Benchmark for Zn5(NO3)2(OH)8·2H2O (C2/m)

Density: calculated: r2SCAN+rVV10 3.16 g/cm³ | lab: 3.02 g/cm³ (single crystal, measured directly)